Simulation summary

| formula | symmetry | theory | DOS within ~0.2 eV of EF [states/eV per atom] | Fermi velocity averaged over the Fermi surface [10⁵ m/s] |
|---|---|---|---|---|
| hcp Y | P63/mmc | LDA | 1.909 | 2.656 |